Simulation summary

With RPBE-D3//r2SCAN+rVV10, we obtain for ClF<sub>3</sub> on GaN(0001), top Ga atoms three-quarters OH-terminated and one-quarter H<sub>2</sub>O-terminated (0.95 intact molecules per nm²) (remark: not checked against measurements; the slab has an unscreened polarization field; the surface is metastable, as it has a lower form; at best metastable, as a reacted form is lower in r2SCAN+rVV10) an E<sub>slab</sub>+ads − E<sub>slab</sub> − E<sub>ads</sub>,free of -0.70 eV.
Calculations on the band of the antisymmetric deformation of CH3 bonded to Al and Mo (the lower in wavenumber of 2 such; one mode per cell) at the reacting site after the step AlHMe2 → AlMe2* + H* on bare Mo(110) (1.1 nm² cell) with r2SCAN+rVV10 (remark: not checked against measurements; the product may have lower forms) yield an IR intensity per cell with the field normal to the surface of 0.1 km/mol.
Calculations on an O atom (bonded to 4 Ga; 3.53 Å from the defect) at an O vacancy with one H 2.9 Å away (charge -1; as H on metal; the missing O was bonded to 3 Ga; the metals nearest to the vacant site are Ga at 1.3 Å, Ga at 1.6 Å, Ga at 2.6 Å, Ga at 3.5 Å and Ga at 3.5 Å) in amorphous Ga<sub>2</sub>O<sub>3</sub> with r²SCAN (remark: such values missed their lab check; a learned potential made the glass; metals trap two of the electrons) yield a ¹⁷O quadrupole coupling C_Q (eQV_zz/h) of 2.89 MHz and an electric-field-gradient (EFG) asymmetry η of 0.53.
Calculations on a surface Ti atom (bonded to 5 O, and to O of the adsorbate; 1.6 Å below the adsorbate-free surface's top heavy atom; Ti-O 1.69 to 2.60 Å, Ti-adsorbate O 2.02 Å) beside the adsorbed product of the step OH* + MeSO3H → O3SMe* + H2O on OH-terminated anatase TiO<sub>2</sub>(001) (4.7 terminal OH nm⁻²) (at a coverage of 0.78/nm²) with r2SCAN ΔSCF on r2SCAN+rVV10 geometries (remark: its lab check passed, but had no case like this; the real surface's full reconstruction is left out; its calibration, in a metal, may not carry over; the product may have lower forms; less sure for a transition metal in a compound) yield a Ti 2p3/2 BE (vs. E<sub>vac</sub> of the adsorbate-free surface, one-point calibration to experiment) of 463.18 eV.
With HSE06 on r2SCAN geometries, we obtain for an O atom (bonded to 2 In and 1 Ga; 3.34 Å from the defect) at an O vacancy holding two H (charge 0; as two H on metals; the missing O was bonded to 3 In and 1 Zn; nearest metals In at 2.0 Å, Zn at 2.1 Å, In at 2.2 Å, In at 2.3 Å and Zn at 3.6 Å) in amorphous 2:1:2 indium-gallium-zinc oxide (remark: such values missed their lab check; a learned potential made the glass) a ¹⁷O quadrupole coupling C_Q (eQV_zz/h) of 5.43 MHz.
Calculations on the elementary step CH<sub>3</sub>CHCH* + * → CH<sub>2</sub>CHCH* + H* on Mo<sub>5</sub>Si<sub>3</sub>(110) with Si termination with RPBE//rev-vdW-DF2 (remark: not checked against measurements) yield a reaction energy for separately adsorbed reactants and products of 0.10 eV.
With r2SCAN+rVV10 on r2SCAN geometries, we obtain for an extra Sn atom in phosphosilicate glass with one P to eight Si (mean over cells' lowest sites) (remark: not checked against measurements; the glass is a bond-switching model; charge or spin leaves the guest in some cells; inside a band) a charge-state transition level (3+/2+) referenced to the VBM of -1.23 eV.
With HSE, we obtain for the Mg<sub>Hf</sub>-V<sub>O</sub> associate in ZrHfO<sub>4</sub> (Pc) (O site, CN = 2 Hf + 1 Zr, ⟨d⟩ = 2.11 Å, M = 0 μB (q = +2) and 1 μB (q = +1)) (remark: one charge is never the lowest (negative U); one vibration describes it poorly; such values missed their lab check) an effective harmonic phonon energy of the q = +2 potential energy curve in the +2/+1 configuration coordinate diagram of 64 meV and an effective harmonic phonon energy of the q = +1 potential energy curve in the +2/+1 configuration coordinate diagram of 27 meV.
Calculations on N_O-H complex near the a-SiO<sub>2</sub>/a-InGaZnO<sub>4</sub> interface (3.0 Å from interface 1 on the amorphous InGaZnO<sub>4</sub> side) with HSE (remark: one site in one model; the passivant doesn't stay bonded at the defect; its depth differs with its charge; this method missed its lab check) yield a Fermi-contact term A<sub>iso</sub> for N-14, atom of highest spin density, q = +3 of 38.3 MHz.
Calculations on a single Pd adatom on clean α-Al<sub>2</sub>O<sub>3</sub>(0001) with transition-state theory on PBEsol with r2SCAN+rVV10's prefactor (remark: the same calculation in r2SCAN+rVV10 missed its lab check on barriers) yield an adatom hop rate per path along the easy diffusion direction at 25 °C of 3.5e+07 s⁻¹, an adatom hop rate per path along the easy diffusion direction at 100 °C of 3.4e+08 s⁻¹, an adatom hop rate per path along the easy diffusion direction at 250 °C of 4.5e+09 s⁻¹ and an adatom hop rate per path along the easy diffusion direction at 400 °C of 1.9e+10 s⁻¹.
Calculations on the Zr<sub>Si</sub>-H<sub>i</sub> associate in alpha-quartz SiO<sub>2</sub> (N↑ − N↓ equivalent to 0 μB at q = +1 and 1 μB at q = 0) with DD-r2SCAN (remark: one charge is never the lowest (negative U); such values missed their lab check) yield a vertical emission energy for radiative electron capture at charge state +1 of 1.87 eV, a vertical defect-to-conduction-band transition energy, initial charge 0 of 4.72 eV, a vertical photoluminescence energy for hole capture at charge 0 of 5.86 eV and a vertical photoionization energy for hole emission from charge state +1 of 8.71 eV.
Calculations on Re<sub>Ti</sub> in antiferrodistortive TiSrO<sub>3</sub> (N↑ − N↓ equivalent to 0 μB at q = +3 and 1 μB at q = +2) with HSE06 + one-dimensional multiphonon theory (remark: the carrier changes its orbital on the way; depends on the cell's size; may include a distortion of the host itself; depends on where the coupling is taken; such values missed their lab check badly, and real capture can be far faster) yield a hole-capture cross section of the +2 charge state at 300 K, direct multiphonon process of 3.8e-20 cm², a hole-capture cross section of the +2 charge state at 150 K, direct multiphonon process of 1.4e-20 cm², a hole-capture cross section of the +2 charge state at 450 K, direct multiphonon process of 1.1e-19 cm², a C<sub>p</sub> (300 K, direct multiphonon capture, defect charge q = +2 before capture) of 2.5e-13 cm³/s and a thermal activation energy of σ<sub>p</sub> near 300 K, hole capture by the defect in charge state +2 of 0.06 eV.
Calculations on substitutionally Ga-doped MgZnO<sub>2</sub> (Pmc21, 6.25% of Zn sites, 1.3×10²¹ cm⁻³) (ordered alloy, periodic dopants in charge state q = 0, undoped lattice parameters from r2SCAN, w/o SOC) with LAK on r2SCAN geometries (remark: not checked against measurements) yield a number of free electrons per dopant atom of 1.
With LAK ΔSCF on r2SCAN geometries, we obtain for an O atom (neighbours Zn at 1.84 Å (which has 4 O), Zn at 1.88 Å (4 O), Zn at 1.89 Å (4 O); 3.08 Å from the defect) at an O vacancy holding two H (charge 0; as two H on metals; the missing O was bonded to 4 Zn; nearest metals Zn at 2.0 Å, Zn at 2.1 Å, Zn at 2.4 Å, Zn at 2.8 Å and Zn at 2.9 Å) in a-Ga-Zn-O (cation ratio Ga:Zn = 1:5) (remark: not checked against measurements; a learned potential made the glass; includes a lasting rearrangement of the glass) an O 1s core-level shift (CLS) from the mean O binding energy in the pristine film of -0.84 eV.
Calculations on an O atom (bonded to 1 Si at 1.60 Å and 1 Al at 1.67 Å with an angle of 140°; bonded to the added Al; 3.7 Å into the amorphous SiO2 from the interface) at a Si dangling bond (backed by three O) with Al in place of the Si (charge 0; 3.2 Å into the amorphous SiO2 from the interface) in a stack of SiO<sub>2</sub>/Si(001) interface with HSE (remark: one small model of the interface) yield a ground-state O partial charge from intrinsic atomic orbitals of -0.95 e.
Calculations on the band of the Ge-H stretch of GeH bonded to three Si (one mode per cell) at the reacting site after the step O-H* + MoO2Cl2 → O-MoO2Cl* + HCl on Si<sub>0.5</sub>Ge<sub>0.5</sub>(100) with each dimer bearing OH at its Si end and H at its Ge end, on alternating sides from dimer to dimer along the row (1.2 nm² supercell) with r2SCAN+rVV10 (remark: one random arrangement of the alloy; the product may have lower forms) yield a harmonic vibrational wavenumber ν̃ of 2086 cm^-1, an anharmonic frequency (Morse estimate) of 2007 cm^-1 and a harmonic frequency with H replaced by D of 1485 cm^-1.
With r2SCAN+rVV10, we obtain for lone niobium atom on a free-standing one-layer 1H-MoSe<sub>2</sub> membrane with one missing Se atom in the top face (as-landed position, atom supplied from below) a Bader partial charge of niobium of 0.98 e, a Hirshfeld atomic spin moment, Nb of 2.68 Bohr magnetons, a total spin moment of the cell of 5 Bohr magnetons, a shortest Nb–Se interatomic distance of 2.51 angstrom and a shortest Nb–Mo interatomic distance of 3.05 angstrom.
With LDA + Kubo-Greenwood on PBEsol geometries, we obtain for antisite disorder in AlRu (Pm-3m) (LRO parameter S = 0.51 (S = 1 ordered, S = 0 random), ferromagnetic starting moments, static lattice, direction-averaged, two-current model with spin channels in parallel) (remark: not checked against measurements; spin mixing could raise it; relaxed without spin) a ρ<sub>0</sub> of 223 μΩ·cm.
With r2SCAN+rVV10, we obtain for the band of the C-C stretch of CH3 bonded to C (mixed with the N-C stretch of CH2 bonded to C and N; the 3rd highest in wavenumber of 3 such; one mode per cell) at the reacting site after the step Hf(NEtMe)4 → Hf(NEtMe)3* + NEtMe* on Si<sub>3</sub>N<sub>4</sub>(0001) (β phase, clean surface) (1.5 nm² supercell) (remark: such values missed their lab check in r2SCAN+rVV10; the product may have lower forms) a harmonic vibrational wavenumber ν̃ of 916 cm^-1 and a harmonic frequency with H replaced by D of 757 cm^-1.
Calculations on interstitial H in amorphous In-W oxide (In:W = 14:1) (mean over sites) with HSE06 (relaxed in HSE06) (remark: a learned potential made the glass; not checked against measurements; some of its traps are shallow in r2SCAN, and may ionise in a larger cell) yield a hydride-to-hydroxyl conversion energy at charge -1 with two electrons trapped beside the OH of -0.65 eV.
With rev-vdW-DF2, we obtain for the reaction Cu(hfac)(vtms)(g) + 1/2 chd(g) → Cu(s) + Hhfac(g) + vtms(g) + 1/2 C6H6(g) (Hhfac: hexafluoroacetylacetone (enol), chd: 1,3-cyclohexadiene, hfac: hexafluoroacetylacetonate, vtms: vinyltrimethylsilane, SiC5H12) (remark: this method missed its lab check, putting depositions too far uphill) an electronic reaction energy ΔE<sub>r</sub> of -0.13 eV, a reaction Gibbs energy at 200 °C with all gaseous species at partial pressures of 1 bar of -1.01 eV, a reaction Gibbs energy at 300 °C with all gaseous species at partial pressures of 1 bar of -1.18 eV and a reaction Gibbs energy at 400 °C with all gaseous species at partial pressures of 1 bar of -1.35 eV.
With optB88-vdW//rev-vdW-DF2, we obtain for the reaction Ir(acac)(CO)2* + O* → Ir(CH3C(O)CC(CH3)O)(CO)2* + OH* on Ir(211) precovered with 7.7 O per nm² (1.82 nm² cell, acac: acetylacetonate) (remark: the same calculation in rev-vdW-DF2 missed its lab check on clean surfaces' barriers) a transition-state destabilization relative to the clean surface, both energies referenced to the gas (positive = less stable) of 1.60 eV.
With TASK on r2SCAN+rVV10 geometries, we obtain for the Pd(001)/PbTiO<sub>3</sub>(001)/SrRuO<sub>3</sub>(001) capacitor, listed top to bottom, with SrO-ended SrRuO<sub>3</sub> and tetragonal P4mm PbTiO<sub>3</sub>, in short circuit (17 cation planes thick, ending in TiO2, cubic perovskite SrRuO3 and fcc Pd strained to fit the film, abrupt single-domain model) (remark: not checked against measurements; sensitive to spin; a band edge is near the Fermi level in r2SCAN+rVV10, so carriers may spill into the film; carriers spilled into the film in r2SCAN+rVV10, so barriers and fields reflect a pinned band edge, not the interface; such voltages were far off in lab checks, mostly with the wrong sign) a built-in voltage (Φ<sub>Bn</sub>,top − Φ<sub>Bn</sub>,bottom)/q at D = 0 of -0.37 V.
Calculations on a single Ru adatom at a close-packed step on vicinal V(110) with transition-state theory on r2SCAN+rVV10 with PBEsol's prefactor (remark: this method missed its lab check on barriers; the prefactor is assumed, and may be tenfold off) yield an interlayer mass-transport rate per path, exchange mechanism, downward, at 25 °C of 1.3e+07 s⁻¹, an interlayer mass-transport rate per path, exchange mechanism, downward, at 100 °C of 1.4e+08 s⁻¹, an interlayer mass-transport rate per path, exchange mechanism, downward, at 250 °C of 2e+09 s⁻¹ and an interlayer mass-transport rate per path, exchange mechanism, downward, at 400 °C of 9.1e+09 s⁻¹.
With HSE06 at r2SCAN's lattice, we obtain for B on Al's site next to Ca on Al's site in wurtzite AlN (P63mc) (charge -1, Cs symmetry, local vibrational mode: the highest of 3, mainly a stretch of N-B) an ω<sub>harm</sub> of 1133 cm^-1.
With GGA-PBEsol, we obtain for the band of the bend of CH bonded to two C (mixed with the bend of CH bonded to two C and Ru; one mode per cell) at the reacting site before the step C5H5* + H* → CpH (earlier: CpH dissociates at a bond to H) on bare ruthenium (0001) substrate (1.0 nm² supercell) (remark: such values missed their lab check in r2SCAN+rVV10) a harmonic vibrational wavenumber ν̃ of 868 cm^-1.
Calculations on chd adsorbed on Rh(111) precovered with 1.9 (MeCp) per nm² (1.57 nm² cell, chd: 1,3-cyclohexadiene) with rev-vdW-DF2 yield a closest C(ads)–Rh(surf) contact of 2.12 angstrom and a maximum C–C bond distance in the adsorbate of 1.53 angstrom.
Calculations on Bi<sub>Si</sub> in diamond cubic Si (Fd-3m) (charge 0, spin 1/2, about Td symmetry, nucleus: Si with 4 Si at 2.36 Å, 6.8 Å from the atom with the most spin, mean of 4 alike) with DD-PBE0 on HSE06 geometries (remark: the cell is far too small for this state) yield an integrated spin magnetization in the atom's Voronoi volume of 0.002 electrons.
With r²SCAN, we obtain for the Li<sub>Be</sub>-V<sub>O</sub> associate in wurtzite BeO (most favourable atomic arrangement for each defect charge) (remark: not checked against measurements) a charge-state -1 relaxation volume, Fermi level pinned to the valence band edge of 2.3 Å3, a relaxation volume of the defect with charge -1, electron chemical potential at the CBM of -5.6 Å3, a dE_f/dε_∥ ((001) biaxial strain, tension positive, charge state -1, E<sub>F</sub> = E<sub>VBM</sub>) of -127 meV/%, a strain derivative of the defect formation energy for uniaxial stress along [100] (tensile strain positive), charge state -1, E<sub>F</sub> at the VBM, minimum over defect orientations of -52 meV/% and a maximum strain derivative of the defect formation energy over orientations, uniaxial tension along [100], charge state -1, Fermi level at the VBM of -39 meV/%.
Calculations on Ir on Y's site in YAG (Y3Al5O12) (Ia-3d) with HSE yield a minimum Ir–O interatomic distance in charge state 0 of 2.13 angstrom, a displacement of Ir from the lattice site in charge state 0 of 0.04 angstrom, a minimum Ir–O interatomic distance in charge state -1 of 2.03 angstrom, a displacement of Ir from the lattice site in charge state -1 of 0.99 angstrom, a minimum Ir–O interatomic distance in charge state -2 of 2.06 angstrom and a displacement of Ir from the lattice site in charge state -2 of 1.10 angstrom.
With optB88-vdW//rev-vdW-DF2, we obtain for the reaction Si3H8* → SiH3SiH2* + SiH3* on Ni-terminated δ-Ni2Si(100) (axes b < a < c) precovered with 13.4 Si per nm² (1.05 nm² surface supercell) (remark: the same calculation in rev-vdW-DF2 missed its lab check on clean surfaces' barriers; the surface itself rearranges) an E<sub>a</sub> from the adsorbed reactant of 0.77 eV, a reverse barrier referenced to the products adsorbed separately of 2.15 eV and a transition-state energy referenced to the vapour-phase reactant of 0.05 eV.
Calculations on an O vacancy near the interface of amorphous La2O3 on amorphous SiO2 (0.5 Å into the amorphous La2O3 from interface 1) with HSE (remark: one site in one model; a nearby site is lower; a lower state of another sort isn't counted; includes a wider rearrangement of the stack; a lower structure may be missing; this method missed its lab check) yield a +2/0 CTL referenced to the VBM of amorphous La<sub>2</sub>O<sub>3</sub> of 2.76 eV.